Within rev-vdW-DF2//r2SCAN+rVV10, the reaction Si2H6(g) → Si2H5* + H* (dissociative adsorption) at two neighbouring top atoms (bare Si and bare Si) on H-covered Si(111) surface, apart from the reacting sites (in-plane supercell area 1.15 nm²) (remark: not checked against measurements) is found to have an adsorption energy before reaction (negative if bound) of -0.53 eV and a reaction energy (from the separated reactants to the product) of -2.63 eV.

Within B2GP-PLYP-D3(BJ)//ωB97X-D3(BJ), gaseous NbH2⁺ (quintet, rearranged, cation of: niobium dihydride) is found to have an electronic energy of the triplet relative to the quintet of 0.51 eV.

The band of the bend of OH bonded to Si (the 3rd highest in wavenumber of 3 such; 3 modes per cell) at the reacting site after the step O-H* + Hf(OMe)4 → O-Hf(OMe)3* + MeOH on α-cristobalite SiO2(101) surface with 4.9 single silanol groups per nm² (1.6 nm² per periodic cell) was studied in r2SCAN+rVV10 (remark: such values missed their lab check in r2SCAN+rVV10; the product may have lower forms), where its harmonic wavenumber (intensity-weighted mean) equals 904 cm-1 and its harmonic wavenumber with D in place of H equals 679 cm-1.

Cu_5 cluster on the bare buckled-dimer Ge(100) surface in its p(2×2) cell (without surface reaction) was studied in PBEsol (remark: the same calculation in r2SCAN+rVV10 missed its lab check; may include a change of the surface itself; an atom lies within the surface), where its energy of the heaped or upright form less the flat-lying form equals -0.45 eV.

Within r2SCAN+rVV10, a vacuum-separated ZrO2 (100) slab containing 6 cation layers and constructed from the monoclinic structure (space group P21/c) (surface loading of 1 NH3 for every 28 Å² of each face) (remark: not checked against measurements) is found to have a surface energy (mean of both faces, relative to the crystal and free NH3 at 0 K) of 1.0 J/m2, an energy relative to the bulk monoclinic (P21/c) phase and free NH3 at 0 K of 293.6 meV per cation and an energy change from the bare film (per NH3 taken up, negative if favorable) of -1.610 eV.

An H atom (neighbours Zn at 1.69 Å (which has 4 O), In at 2.43 Å (4 O); nearest O at 2.27 and 2.60 Å) with the most spin in its sphere at interstitial H (charge 0; as H on metal; nearest metals Zn at 1.7 Å, In at 2.4 Å, Zn at 2.7 Å, Zn at 3.0 Å and Zn at 3.8 Å) in InGaZnO4 (amorphous, low density, 5.53 g/cm³) was studied in LAK on r2SCAN geometries (remark: a learned potential made the glass; the structure isn't a minimum in HSE06; this form is never the stable one in HSE06), where its net s spin on the atom (in its PAW sphere) equals 0.214 electrons.

the reaction RhCp(CO)2* → Rh(CO)2* + (Cp)* on Rh(111) precovered with 1.3 (Cp) per nm² (1.57 nm² cell) was studied in rev-vdW-DF2 (remark: this method missed its lab check on clean surfaces' barriers; DFT didn't follow the whole path), where its energy of the transition state relative to the gas-phase reactant equals -2.70 eV.

Within transition-state theory on optB88-vdW//r2SCAN+rVV10 (no better than guessing on published processes), the initial uptake of MoO2Br2 after the inhibitor acetylacetone (enol) (100 Pa; a full layer wherever it stays) on pair of bare Mo(110) and, as its reference, amorphous SiO2 with 4.1 OH/nm² (precursor supplied at 10 Pa) (remark: r2SCAN+rVV10 missed its lab check on sticking probabilities; first steps on ideal surfaces, not a film's selectivity; one patch of a glass that a learned potential made; the limits are for a further step that takes 1 s or no time; the slab has a lower form; this approach missed its lab check on selectivity; uptake on Mo(110) is rough) is found to have a lower limit of log10 of the uptake rate on Mo(110) over that on SiO2 (250 °C) of -7.8, a lower limit of log10 of the uptake rate on Mo(110) over that on SiO2 (400 °C) of -9.0, a lower limit of log10 of the uptake rate on Mo(110) over that on SiO2 (550 °C) of -9.8, a upper limit of log10 of the uptake rate on Mo(110) over that on SiO2 (250 °C) of 0.4, a upper limit of log10 of the uptake rate on Mo(110) over that on SiO2 (400 °C) of 0.3 and a upper limit of log10 of the uptake rate on Mo(110) over that on SiO2 (550 °C) of 0.3.

Within ωB97M-V//ωB97X-D3(BJ), the ionizing electron–CO(OH)2 collision producing HOCO + OH⁺ + 2e in the gas phase (parent molecule: carbonic acid) is found to have a thermochemical threshold energy at 0 K of 17.80 eV.

The reaction N-H* + MoOF4 → N-MoOF3* + HF on β-Si3N4(0001) with 6.0 OH/nm² and 6.0 NH/nm² (in-plane cell area 1.50 nm²) was studied in r2SCAN+rVV10 (remark: the slab has a lower form), where its Bader charge of the reacting N atom at the transition state equals -2.14 e, its Bader charge of the reacting H atom at the transition state equals 0.68 e, its Bader charge of the reacting Mo atom at the transition state equals 2.90 e and its Bader charge of the reacting F atom at the transition state equals -0.77 e.

Within harmonic transition-state theory on optB88-vdW//rev-vdW-DF2, the reaction CHCHCHC* → CHCHC* + CH* on Pt(111) (remark: the same calculation in rev-vdW-DF2 missed its lab check on barriers) is found to have a log10 of the forward rate constant in s⁻¹ (200 °C) of -0.9, a log10 of the forward rate constant in s⁻¹ (300 °C) of 1.5, a log10 of the forward rate constant in s⁻¹ (400 °C) of 3.2 and a log10 of the backward rate constant in s⁻¹ (300 °C, per site at unit coverages) of 1.3.

the gas-phase reaction HfCp2Cl2 + cyclo[OSiH2OSiH2OSiH2] → Hf(OSiH2OSiH2OSiH2Cl)Cp2Cl (second reactant: a molecular model of a siloxane ring of three Si; surface modeled: silica) was studied in transition-state theory with Eckart tunneling on PBE0-D3(BJ)//ωB97X-D3(BJ) (remark: not checked against measurements), where its log10 of the rate constant in cm³ molecule⁻¹ s⁻¹ (100 °C, high-pressure limit) equals -29.4, its log10 of the rate constant in cm³ molecule⁻¹ s⁻¹ (200 °C, high-pressure limit) equals -26.6, its log10 of the rate constant in cm³ molecule⁻¹ s⁻¹ (300 °C, high-pressure limit) equals -24.7 and its log10 of the rate constant in cm³ molecule⁻¹ s⁻¹ (400 °C, high-pressure limit) equals -23.4.